Calculated properties

1. Na2CeCl6 (R-3): r2SCAN+rVV10 E_form -2.2 eV/atom
2. CuGd2RbTe4 (Cmcm): r2SCAN+rVV10 E_form -1.3 eV/atom
3. LaHfAs2 (R-3m): DFT (r2SCAN) E_form -1.5 eV/atom
4. Y3Te4 (Pbam): r2SCAN+rVV10 E_form -1.7 eV/atom
5. MgCuAl4 (Cmcm): DFT (r2SCAN) E_form -0.1 eV/atom
6. Al2CuRu (P4/mmm): DFT (r2SCAN) E_form -0.6 eV/atom
7. CuCa2F6 (P4_2/mnm): DFT (r2SCAN) E_form -3.4 eV/atom
8. Mg2K2RbF7 (I4/mmm): DFT (r2SCAN) E_form -3.5 eV/atom
9. Mg4MnPd5 (P4/mmm): DFT (r2SCAN) E_form -0.7 eV/atom
10. CaYCu4 (Imm2): DFT (r2SCAN) E_form -0.2 eV/atom
11. YInBi2 (P4/mmm): r2SCAN+rVV10 E_form -0.5 eV/atom
12. CuPdLa2Ge2 (P-6m2): DFT (r2SCAN) E_form -0.9 eV/atom
13. CuLa8Si2 (C2/m): DFT (r2SCAN) E_form -0.3 eV/atom
14. HfBi2F11 (Ibam): DFT (r2SCAN) E_form -2.9 eV/atom
15. Fe11Ba2Ge2O22 (P-3m1): r2SCAN+U E_form -1.9 eV/atom
16. Cu5As (P-62m): DFT (r2SCAN) E_form 0.0 eV/atom
17. VCoTe4 (Pmn2_1): r2SCAN+rVV10 E_form -0.3 eV/atom
18. Hg3Sb2Br2 (P-1): r2SCAN+rVV10 E_form -0.2 eV/atom
19. C5H3Br2Cl2HgN (P21/c): r2SCAN+rVV10 E_form -0.2 eV/atom
20. VTiNaCl6 (C2/c): r2SCAN+U E_form -1.8 eV/atom
21. C12H14MgN4O10 (P-1): r2SCAN+rVV10 E_form -0.7 eV/atom
22. GaIn4CoY (P4/mmm): DFT (r2SCAN) E_form -0.3 eV/atom
23. Pt6Ni3V (P2_1/m): DFT (r2SCAN) E_form -0.3 eV/atom
24. YCl3O12 (P6_3/m): DFT (r2SCAN) E_form -0.6 eV/atom